Computed values

PET-OMAD-S (machine-learned potential) gives NbPtS₂SeTe [P1, #1] (remark: doubtful: it includes the strain energy of another functional's geometry) a NbPtS₂Se₂–NbPtS₂Te₂ mixing energy (Cm endmembers as reference) of 6.337 meV per atom.